When NbVRh4Sn2 [Cmmm] is calculated with HSE06 (remark: not the ground state), the compression modulus is 210 GPa.

We ran HSE06 on SrZnC2O6 [R-3] and found that its compression modulus is 91 GPa.

When Zn2PdNi [P4/mmm] is calculated with PBEsol, the compression modulus is 168 GPa.

When TiPdZnAl [F-43m] is calculated with PBEsol, the compression modulus is 146 GPa.

We ran PBEsol on ordered Ba2ZnAs0.5P1.5 [Cm] and found that its compression modulus is 45 GPa.

When ScCuIn [P63/mmc] is calculated with SevenNet-l3i5 (machine-learned potential), the compression modulus is 82 GPa.

When Sc4Bi3SbSe4 [I4mm] is calculated with PBEsol, the compression modulus is 56 GPa.

When ordered Mg0.5Zn0.5Se [R-3m] is calculated with HSE06, the compression modulus is 72 GPa.

When CdGaAsSe [R3m] is calculated with PET-OMat-S+D3(BJ) (machine-learned potential), the compression modulus is 56 GPa.

When ordered Ba0.5Sr0.5AgP [P-3m1] is calculated with PBEsol, the compression modulus is 61 GPa.

When ordered Ti0.8Zr0.2 [I4/m] is calculated with HSE06, the compression modulus is 110 GPa.

When ZnInAlSe4 [I-4] is calculated with LDA, the compression modulus is 42 GPa.

We ran SevenNet-l3i5 (machine-learned potential) on Sr5CaMg2Ag4 [I4/mmm] and found that its compression modulus is 24 GPa.

We ran N12 on MgLaPt2P2 [P-3m1] and found that its compression modulus is 105 GPa.

We ran PET-OMAD-S (machine-learned potential) on ZrTi2AgN [P4/mmm] and found that its compression modulus is 159 GPa.

We ran PET-OMat-S (machine-learned potential) on Sc3Tl2InTe6 [C2/m] and found that its compression modulus is 32 GPa.

When NaMg2AlS4 [I-42m] is calculated with PBEsol, the compression modulus is 45 GPa.

We ran PBEsol on Ti2TaVC4 [P2/m] and found that its compression modulus is 298 GPa.

When Sr2Cu3Ge [R-3m] is calculated with PBEsol, the compression modulus is 62 GPa.

When ordered Zr2Ge0.5Si0.5 [I422] is calculated with PET-MAD-S 1.6 (machine-learned potential), the compression modulus is 111 GPa.

We ran HSE06 on NbIn3 [I4/mmm] and found that its compression modulus is 105 GPa.

We ran HSE06 on ZnYScAl [F-43m] and found that its compression modulus is 71 GPa.

When Sn2Ge2STe2Se [Pm] is calculated with rVV10, the compression modulus is 26 GPa.

When ordered Cd0.75Zn0.25Te [Pm] is calculated with PET-OMAD-S+D3(BJ) (machine-learned potential), the compression modulus is 47 GPa.